Calculated properties

At the r2SCAN+rVV10 level, a surface N atom (bonded to 2 Si, and to Si of the adsorbate; level with the adsorbate-free surface's top heavy atom) beside reacted SiH2Cl2 (split into ClH2Si (on N) and Cl (on Si)) on pristine (101̄0) facet of β-phase Si₃N₄ (coverage 0.76 per nm²) (remark: other products may be lower) shows a length of the shortest nitrogen–silicon bond of 1.70 Å, a longest N-Si bond distance of 1.72 Å and a N–Si bond length to the adsorbate of 1.74 Å.